compound  case  method  remark  initial-state Zn 1s core-level binding energy shift relative to the Zn average in the defect-free film [eV]  Zn 1s binding energy shift without final-state effects, relative to the same atom in the absence of the defect [eV]
amorphous form of InGaZnO4  Zn atom (bonded to 4 O; 2.95 Å from the defect) at interstitial H (charge +1; as a hydroxyl; nearest metals Ga at 2.4 Å, Zn at 2.5 Å, Zn at 2.7 Å, Zn at 2.8 Å and Ga at 2.9 Å)  r2SCAN  not checked against measurements; a learned potential made the glass; includes a lasting rearrangement of the glass; without the cell's charged background, about 0.2 eV higher per unit of positive charge; with the core hole its sign may differ  -0.02  -0.13